Calculated properties

Formula, Symmetry, Case, Functional, Remark, Result
MnSbO4, P2/c, -, HISS, -, volume per atom 11 A^3/atom
orthorhombic Rh-Ni-Pt compound Rh₆Ni₅Pt₃, Amm2, -, PBEsol, -, mean density of states in a window of roughly ±0.4 eV centred on EF 1.571 states/eV per atom; spin polarization P close to the Fermi level -10.71 %; largest single-site spin moment (m_max) 0.650 μ_B; energy relative to the composition-weighted average of Rh₃Ni₄ and Rh₃Pt₄ in their I4/mmm forms -31.56 meV/atom
tetragonal Nb-Ir-Pd compound Nb₅Ir₄Pd, P4/mmm, "(101) facet, thickness t = 5.6 Å", PBEsol, -, γ_surf 3.0 J/m^2
monoclinic ScIn₆GaN₈ (scandium indium gallium nitride), C2/m, "neutral Nᵢ, 32-atom supercell, referenced to the pure elements", PBEsol, -, E_f 2.2 eV
orthorhombic nickel orthovanadate, Cmce, -, HSE06, doubtful: it includes the strain energy of another functional's geometry, enthalpy of formation -2.1 eV per atom
trigonal Zr₃S₅Te, P31m, -, LDA, -, calculated smallest valence-to-conduction band gap at the same k-point 0.967 eV
tetragonal ZnAt₂, I4̄2d, "neutral Oᵢ, 30-atom supercell, Zn-rich conditions", PBEsol, -, E_f -0.2 eV
orthorhombic SnSeTe, Pnma, "(001) facet, thickness t = 8.8 Å", HSE06, doubtful: it includes the strain energy of another functional's geometry, γ_surf 0.1 J/m^2
trigonal Sr₃PtGa₃Ge₂ (strontium platinum gallium germanide), P31m, "neutral V_Ge, 27-atom supercell, referenced to the pure elements", r2SCAN, -, E_f 0.4 eV
Ga10AlInSb8As4, P1, -, PBEsol, -, enthalpy of formation -0.2 eV per atom
hexagonal Mg-Y-Mn compound Mg₁₄YMn, P6̄m2, "neutral Mn_Mg (next to 12 Mg), 32-atom supercell, referenced to the pure elements", MACE-MPA-0 (machine-learned potential), -, E_f 0.7 eV
rhombohedral LiAlPb₂O₆ (lithium aluminum lead oxide), R3, "neutral Oᵢ, 40-site supercell", HSE06, -, calculated largest spacing between adjacent energy levels near the Fermi level 1.710 eV; calculated energy separation between the highest filled and lowest empty states 1.710 eV